DFT results

We ran LDA on Nb3O10Ta (space group #8) (remark: doubtful: the cell and its end members may not have kept one structure) and found that its formation energy referenced to the Cmmm phases of Ta2O5 and Nb2O5 is -0.429 meV per atom.
We ran LDA on NbO5Ta (space group #12) and found that its formation energy referenced to the Cmmm phases of Ta2O5 and Nb2O5 is -0.675 meV per atom.